Calculations on Ac2MgCrO6 in P21/c with r2SCAN+U yield an oxygen 2p occupation number per atom of 4.9 and an occupied O 2p band center relative to the valence band maximum of -2.59 eV.
Calculations on AgK3Mo2O8 in P-3m1, no. 164 with DFT (r2SCAN) yield an oxygen 2p occupation number per atom of 4.8 and an occupied O 2p band center relative to the valence band maximum of -2.78 eV.